Simulation summary

We ran r2SCAN meta-GGA on orthorhombic ordered In$_{0.5}$Ga$_{0.5}$Se (space group I222) ((001) biaxial strain, ε = +3.6%) and found that its elastic strain energy is 12.46 meV atom⁻¹ and its average in-plane stress (σ$_{xx}$ + σ$_{yy}$)/2 (tensile > 0) is 2.074 GPa.
When CoIr2 (space group P-3m1) (+3% biaxial strain in the (0001) plane, other dimensions held) is calculated with PET-OMat-S (machine-learned potential), the elastic strain energy is 47.60 meV atom⁻¹ and the average in-plane stress (σ$_{xx}$ + σ$_{yy}$)/2 (tensile > 0) is 17.58 GPa.
When orthorhombic CsSnBr$_{2}$I (space group Amm2) (-1% axial strain in the [001] direction) is calculated with DFT (PBEsol), the elastic strain energy is 0.286 meV atom⁻¹ and the uniaxial stress σ (positive in tension) is -0.219 GPa.
When orthorhombic Hg$_{2}$MgSTe$_{2}$ (space group Imm2) (-1% axial strain in the [100] direction) is calculated with DFT (PBEsol), the elastic strain energy is 0.423 meV atom⁻¹ and the uniaxial stress σ (positive in tension) is -0.440 GPa.
We ran r2SCAN meta-GGA on monoclinic Na$_{3}$LiNb$_{4}$O$_{12}$ (space group C2) ((001) plane strained biaxially by +1.5%, remaining dimensions unchanged) and found that its elastic strain energy is 5.018 meV atom⁻¹ and its average in-plane stress (σ$_{xx}$ + σ$_{yy}$)/2 (tensile > 0) is 3.867 GPa.
When W3Mn3Pt2 (space group P-6m2) (+1.5% biaxial strain in the (11-20) plane) is calculated with PET-OMat-S (machine-learned potential), the elastic strain energy is 8.581 meV atom⁻¹ and the average in-plane stress (σ$_{xx}$ + σ$_{yy}$)/2 (tensile > 0) is 6.021 GPa.
When monoclinic AlGaHfMoO$_{8}$ (space group Cm) ((010) biaxial strain, ε = +1.2%) is calculated with DFT (PBEsol), the elastic strain energy is 3.375 meV atom⁻¹ and the average in-plane stress (σ$_{xx}$ + σ$_{yy}$)/2 (tensile > 0) is 3.802 GPa.
When rhombohedral PbSi$_{5}$N$_{8}$ (space group R-3m) ((0001) biaxial strain, ε = -1.5%) is calculated with GFN1-xTB (tight binding), the elastic strain energy is 6.578 meV atom⁻¹ and the average in-plane stress (σ$_{xx}$ + σ$_{yy}$)/2 (tensile > 0) is -7.393 GPa.
We ran PET-OMAD-S (machine-learned potential) on LuLa4Sc3Si4 (space group C2/m) (+0.5% uniaxial strain along [001]) and found that its elastic strain energy is 0.167 meV atom⁻¹ and its uniaxial stress σ (positive in tension) is 0.428 GPa.
We ran MACE-MPA-0 (machine-learned potential) on tetragonal NaZn$_{2}$Ge$_{2}$ (space group I4/mmm) (+1% axial strain in the [001] direction) and found that its elastic strain energy is 0.335 meV atom⁻¹ and its uniaxial stress σ (positive in tension) is 0.540 GPa.
When tetragonal Zr$_{2}$Al (space group I4/mcm) ((001) plane strained biaxially by +1%, remaining dimensions unchanged) is calculated with EAM (force field) (remark: doubtful: it relaxed to a cell whose proportions differ from the given one's by over 8%), the elastic strain energy is 2.639 meV atom⁻¹ and the average in-plane stress (σ$_{xx}$ + σ$_{yy}$)/2 (tensile > 0) is 1.944 GPa.
We ran PBE+D3(BJ) on trigonal Sn$_{2}$PtS$_{5}$Se (space group P3m1) (-0.5% axial strain in the [0001] direction) and found that its elastic strain energy is 0.104 meV atom⁻¹ and its uniaxial stress σ (positive in tension) is -0.139 GPa.